* monoclinic Al4GeO8 [C2/m], for T = 300 K: r2SCAN meta-GGA frequency below which heat is carried in 100 nm grains (50%) 191 cm-1, frequency below which heat is carried in 100 nm grains (90%) 375 cm-1
* double perovskite Ba2CaTeO6, for T = 300 K: r2SCAN meta-GGA frequency below which heat is carried in 100 nm grains (50%) 89 cm-1, frequency below which heat is carried in 100 nm grains (90%) 275 cm-1